DFT results

hybrid DFT (HSE06) run on tetragonal Rb2Hg2SnI4 (rubidium mercury tin iodide) (space group I4/mmm), (1 0 1) slab, 6.3 Å film finished: ionization energy = 4.90 eV
r2SCAN-L run on orthorhombic Ru-Ni compound RuNi4(0 0 1) slab (space group Immm), 6.2 Å film finished: density of states within about 0.2 eV of the Fermi energy = 1.217 states/eV per atom
DFT-LDA run on Sc5GeS5 (space group C2/m) finished: density of states within about 0.4 eV of the Fermi energy = 0.231 states/eV per atom
HSE12s run on monoclinic RbHgF2Br (space group P21/m) finished: computed energy gap = 4.03 eV
r2SCAN+SOC run on orthorhombic Ta-Pd compound TaPd2(1 0 0) slab (space group Immm), 4.3 Å film finished: work function Φ = 4.55 eV
PET-MAD-S 1.6 (machine-learned potential) run on tetragonal Sc-Zr-Zn compound ScZr5Zn4 (space group P4/mmm) (remark: doubtful: it relaxed to a cell whose proportions differ from the given one's by over 8%) finished: lowest zone-centre optic mode frequency (negative when imaginary) = 48.81 cm⁻¹
PET-OMAD-S (machine-learned potential) run on monoclinic Zr-Sc-Pb compound Zr5Sc3Pb8 (space group Cm) finished: formation enthalpy = -0.24 eV per atom
DFT (r2SCAN) run on monoclinic Ta-Cr-Mo compound Ta4Cr7Mo (space group P2/m), far pair finished: minimum distance between the two molybdenum atoms = 4.910 angstrom